Computed values

Compound & Space group & Case & Functional & Result \\
\hline
cubic BN & F$\bar{4}$3m, #216 & B PKA, bonded to 4 N, 184-atom cell at 0 K, kicked along [-1 0.15 0.55], 46° from pointing at a bonded neighbour, on a line that passes 0.7 Å from the N atom 2.9 Å ahead, one trajectory after a recoil of 97.2 eV & r²SCAN molecular dynamics & distance between the recoiling atom and its original site 23.05 fs into the recoil 3.80 Å; distance between the recoiling atom and its original site 34.42 fs into the recoil 3.87 Å; distance between the recoiling atom and its original site 51.45 fs into the recoil 3.40 Å; distance between the recoiling atom and its original site 76.62 fs into the recoil 2.89 Å; distance between the recoiling atom and its original site 114.61 fs into the recoil 2.55 Å; distance between the recoiling atom and its original site 172.57 fs into the recoil 2.60 Å \\
hexagonal SiC & P6$_3$mc, #186 & C PKA, 4H polytype, on one of the polytype's inequivalent sites, bonded to 4 Si, 192-atom cell at 0 K, kicked along [0.01 0.04 -0.05 1], 69° from pointing at a bonded neighbour, on a line that passes 0.1 Å from the Si atom 3.1 Å ahead, one trajectory after a recoil of 67.5 eV & r²SCAN molecular dynamics & distance between the recoiling atom and its original site 269.81 fs into the recoil 0.41 Å; distance between the recoiling atom and its original site 405.25 fs into the recoil 0.29 Å; distance between the recoiling atom and its original site 609.22 fs into the recoil 0.47 Å \\